DFT results

Compound; Symmetry; Case; Method; Mean isomer shift against Ru metal [mm/s]
tetragonal Ru₄CuGa₅ intermetallic; P4/mmm, tetragonal; 99Ru Mössbauer spectrum; DFT (r2SCAN); -0.60
V3FeRu4; R-3m; 99Ru Mössbauer spectrum; DFT (r2SCAN); 0.02
PdRu2O6; P321; 99Ru Mössbauer spectrum; DFT (r2SCAN); -0.21
tetragonal FeRu₄Al₅ intermetallic; P4/mmm, tetragonal; 99Ru Mössbauer spectrum; DFT (r2SCAN); -0.40
tetragonal scandium molybdenum ruthenium boride (Sc₂MoRu₅B₂); P4/mbm, tetragonal; 99Ru Mössbauer spectrum; DFT (r2SCAN); -0.11
Ti4VRu5; P4/mmm; 99Ru Mössbauer spectrum; DFT (r2SCAN); 0.04
U3Ru4Al12; P63/mmc; 99Ru Mössbauer spectrum; DFT (r2SCAN); -0.23
monoclinic CrRu₂ intermetallic; C2/m, monoclinic; 99Ru Mössbauer spectrum; DFT (r2SCAN); 0.07
orthorhombic yttrium niobium ruthenium boride (Y₃Nb₃Ru₁₀B₄); Amm2, orthorhombic; 99Ru Mössbauer spectrum; DFT (r2SCAN); -0.15
orthorhombic Ru₅Ga₆ intermetallic; Immm, orthorhombic; 99Ru Mössbauer spectrum; DFT (r2SCAN); -0.57
cubic zirconium ruthenium arsenide (Zr₄Ru₇As₆); Im3̄m, cubic; 99Ru Mössbauer spectrum; DFT (r2SCAN); -0.46
Zr3Ru5B2; P4/mbm; 99Ru Mössbauer spectrum; DFT (r2SCAN); -0.16
orthorhombic Nb₄MoRu₃ intermetallic; Pmmm, orthorhombic; 99Ru Mössbauer spectrum; DFT (r2SCAN); 0.02
tetragonal Hf₄Ru₃Ir intermetallic; I4/mmm, tetragonal; 99Ru Mössbauer spectrum; DFT (r2SCAN); -0.13
triclinic K₄MnRu₄(CO₃)₈·8H₂O; P1̄, triclinic; 99Ru Mössbauer spectrum; r2SCAN+rVV10; -0.41
tetragonal ScHf₅Ru₄ intermetallic; P4/mmm, tetragonal; 99Ru Mössbauer spectrum; DFT (r2SCAN); -0.08
orthorhombic Ta₆Ru₅Pd intermetallic; Immm, orthorhombic; 99Ru Mössbauer spectrum; DFT (r2SCAN); 0.04
orthorhombic Hf₄Ru₃Zn intermetallic; Pmmm, orthorhombic; 99Ru Mössbauer spectrum; DFT (r2SCAN); -0.02
tetragonal YbZr₂Ru₃ intermetallic; P4/mmm, tetragonal; 99Ru Mössbauer spectrum; DFT (r2SCAN); -0.10
orthorhombic Mn₃Ru₄Ga intermetallic; Pmmm, orthorhombic; 99Ru Mössbauer spectrum; DFT (r2SCAN); -0.23
monoclinic Nb₄FeRu₅ intermetallic; C2/m, monoclinic; 99Ru Mössbauer spectrum; DFT (r2SCAN); 0.00
tetragonal vanadium ruthenium germanide (V₄Ru₅Ge); P4/mmm, tetragonal; 99Ru Mössbauer spectrum; DFT (r2SCAN); -0.08
tetragonal calcium cobalt ruthenium silicide (Ca₂CoRu₃Si₄); P4̄m2, tetragonal; 99Ru Mössbauer spectrum; DFT (r2SCAN); -0.26
orthorhombic magnesium ruthenium boride (MgRu₃B₄); Cmcm, orthorhombic; 99Ru Mössbauer spectrum; DFT (r2SCAN); -0.17